* Cs6FeMo2O10 (P1): DFT (r2SCAN) calculated density 3.99 g cm⁻³, E_hull (compound itself excluded from the hull) 31 meV atom⁻¹, crystal binding energy relative to isolated atoms 4.59 eV per atom